Calculated properties

Within DFT (r2SCAN), MoTiSiC₃ [P3m1] is found to have a calculated energy gap of 0.00 eV.
AlSe₂ [P1] was studied in HSEsol, where its calculated energy gap equals 1.92 eV.
Within r2SCAN+rVV10, Sn₅MgO₆ [P4mm] (at 3 GPa) (remark: doubtful: the gap is so narrow that the bands may be crossed or inverted) is found to have a calculated energy gap of 0.09 eV.
AuZnAg₈La₁₀ [I4/mmm] was studied in hybrid DFT (HSE06), where its calculated energy gap equals 0.00 eV.
antiperovskite SnBa₃O (+1.5% biaxial strain in the (001) plane) was studied in DFT (r2SCAN), where its calculated energy gap equals 0.00 eV.
Within sX-LDA, VSb₃Se₈ [R3̄m] is found to have a calculated energy gap of 0.00 eV.
Zr4FeN2 [Cmcm] (spins alternating (001) planes) was studied in DFT (PBEsol), where its calculated energy gap equals 0.00 eV.
Mn2HfTeO8 [Cmmm] was studied in MS-PBEl, where its calculated energy gap equals 0.00 eV.
Within WC, NiPt₂Fe [P4/mmm] (+1.5% biaxial strain in the (001) plane) is found to have a calculated energy gap of 0.00 eV.
Within optB88-vdW, TaNiSr₂O₆ [Fm3̄m] (no spin) is found to have a calculated energy gap of 0.00 eV.
W₄VC₃ [I4/mcm] was studied in DFT (PBEsol), where its calculated energy gap equals 0.00 eV.
CH₇P₇O₄ [Pc] (at 3 GPa) was studied in HSE06+D3(BJ), where its calculated energy gap equals 1.80 eV.
Ge₂H₈N₂ [P2₁/c] was studied in HSE06+D3, where its calculated energy gap equals 4.17 eV.
Within WC, Co₂TiZr₂Si₃ [Cmc2₁] is found to have a calculated energy gap of 0.00 eV.
Within DSH, C₁₄H₁₄B₂N₂O₁₂Pt [P1̄] (at 6 GPa) is found to have a calculated energy gap of 4.41 eV.
Within DFT (r2SCAN), CuAg₃Co₃Rh [P4̄m2] (-2.25% biaxial strain in the (110) plane, other dimensions held) is found to have a calculated energy gap of 0.00 eV.